First-principles data

Experimentally, Sb2Se3 (Pnma) has a formation enthalpy of -30.5 kcal/mol, or -0.265 eV/atom (298 K, high-temperature calorimetry). r²SCAN+D3(BJ) predicts that Sb₂Se₃ [Pnma, orthorhombic] (remark: doubtful: it includes the strain energy of another functional's geometry) has a formation energy of -0.28 eV per atom.
PBE+D3(BJ) gives Ga4TeSe2S [P3m1] a formation energy of -0.50 eV per atom.
DFT (PBE) gives HfZrN₂ [Fdd2, orthorhombic] (remark: doubtful: it includes the strain energy of another functional's geometry) a formation energy of -1.68 eV per atom.
DFT (PBE) predicts that CoPdGeSi [Pmn21] has a formation energy of -0.31 eV per atom.
RPBE gives a sheet of NbMoS4 a formation energy of -0.95 eV per atom.
DFT (PBE) predicts that SnGe₂SiO₈ [Cmm2, orthorhombic] (remark: doubtful: it includes the strain energy of another functional's geometry) has a formation energy of -1.77 eV per atom.
DFT (PBE) predicts that SrV₂C₂ [P4mm, tetragonal] (magnetic ordering: ferromagnetic) has a formation energy of -0.15 eV per atom.
PBE+U gives Cr₃ZnInO₈ [P6₃mc, hexagonal] a formation energy of -2.04 eV per atom.
DFT-LDA predicts that Sr2HgH6 [I4/mmm] has a formation energy of -0.56 eV per atom.
MACE-MPA-0 (machine-learned potential) gives B2 TiZn [Pm-3m, cubic] (CsCl-type input structure) a formation energy of -0.19 eV per atom.
DFT (PBE) predicts that Ta₂Ru₃Al₃ [Pmmm, orthorhombic] has a formation energy of -0.44 eV per atom.
DFT (r2SCAN) predicts that WAg [Cmmm, orthorhombic] has a formation energy of 0.72 eV per atom.